Task: estimate the r2SCAN and r2SCAN+rVV10 result for BaSrAgBi (space group F-43m, #216).
Answer: frequency of the highest polar LO mode 109 1/cm

Task: estimate the r²SCAN result for Ca7H12Cl2 (space group P-6, #174).
Answer: electron Fröhlich parameter α_e 4.75 and average LO phonon energy 95 meV

Q: What does HSE06 give for Sr2ZnGe2OS6 (space group P-42_1m, #113)?
A: The high-frequency dielectric constant ε_∞ is 4.33, the real part of the refractive index is 2.08, the birefringence is 0.066, the normal-incidence reflectivity from ε_∞ is 0.123 and the electronic contribution to the polarizability is 34.8 Å³ per formula unit.

Task: estimate the r2SCAN+rVV10 result for GaGeSe3 (space group P-31m, #162) (at 300 kelvin).
Answer: a-axis κ_ph within one 100 nm crystallite 2.2 W m-1 K-1, intragrain lattice thermal conductivity along b for a grain size of 100 nm 2.2 W m-1 K-1 and intragranular κ_lat along the c axis (grain size 100 nm) 0.55 W m-1 K-1

Task: estimate the HSE06 with spin–orbit coupling result for hole transport in Ag2HgGeTeS3 (space group Cm, #8).
Answer: thermopower at 600 K for a doping level of 1e+18 cm⁻³ 665 μV K⁻¹, thermopower at 600 K for a doping level of 1e+19 cm⁻³ 468 μV K⁻¹, thermopower at 600 K for a doping level of 1e+20 cm⁻³ 273 μV K⁻¹ and thermopower at 600 K for a doping level of 1e+21 cm⁻³ 94 μV K⁻¹

Task: estimate the r²SCAN result for Tb3Au3Sb4 (space group I-43d, #220).
Answer: average LO phonon energy 13 meV

Task: estimate the r²SCAN result for La2ZnPdO6 (space group P2_1/c, #14) (at 300 kelvin).
Answer: a-axis κ_ph within one 100 nm crystallite 2.9 W m-1 K-1, intragrain lattice thermal conductivity along b for a grain size of 100 nm 2.5 W m-1 K-1 and intragranular κ_lat along the c axis (grain size 100 nm) 2.9 W m-1 K-1

Task: estimate the r²SCAN result for GaNbF6 (space group R-3, #148).
Answer: d_NN(Nb–F) 1.91 Å and d_NN(Ga–F) 2.60 Å